| Compound | Symmetry | Functional | Electron effective mass [m_0] |
|---|---|---|---|
| Rb2Al2O(AsO4)2 | P-1 | r2SCAN | 0.50 |
| Eu2Re6S11 | R-3c | r2SCAN | 4.00 |